DFT results

* Mn₄As₃Te (Cmmm): r2SCAN mean atomic volume 19.5 Å³ per atom
* Sc2Hf5S13 (R3): r2SCAN+rVV10 mean atomic volume 22.4 Å³ per atom
* BaGe₂ (P4₃32), elements: metals: r2SCAN minimum site-exchange energy of two unlike atoms 3.37 eV
* CuRe8Te8Se8Cl31 (P1): HSE06+D3 formation energy -0.64 eV per atom
* (210) FeSi-type AlPt surface: r2SCAN work function Φ 4.64 eV
* (001) Ga₄La₃Ca surface (Pmmn): PBEsol work function Φ 2.77 eV
* Pr7SBr12 (R-3): r2SCAN+rVV10 formation energy -2.02 eV per atom
* Pd₂RhCa₃Sr₃ (Pnma), interstitial H (Hᵢ): r2SCAN binding energy E_b of one inserted H atom 0.74 eV, volume change on inserting one H atom 4.4 Å^3, total magnetic moment of the cell with one extra H atom relative to the pristine cell 0.00 μB
* InCuNd₂S₅ (Pnma): r2SCAN rigidity modulus 41 GPa, modulus of elasticity 106 GPa
* CoNiBe2 (Fm-3m), compare: elements: RPBE V_0 (RPBE) 8.97 Å³ per atom, formation energy computed using the RPBE functional -0.389 eV per atom
* Sr₄CuP₃O₁₂ (I4̄2d): r2SCAN mean atomic volume 14.2 Å³ per atom
* Ir₁₆Sr₇LiO₄₈ (Cm): r2SCAN rigidity modulus 37 GPa, modulus of elasticity 98 GPa
* Ba2Ce4Ru11 (P-3m1): r2SCAN computed bandgap 0.00 eV
* Au₂Ni₉O₁₃ (Cm): r2SCAN mean atomic volume 10.6 Å³ per atom
* Al₄Ga₂O₉ (P3̄c1): r2SCAN formation energy -2.89 eV per atom
* TlHo₂As₃O₁₂ (C2/c): r2SCAN+rVV10 (remark: 4f moments left out) net magnetization 0.00 μB per atom